First-principles data

Hf3TiBi2P2 (space group P3m1) was studied in r²SCAN, where its formation energy per atom equals -0.90 eV/atom.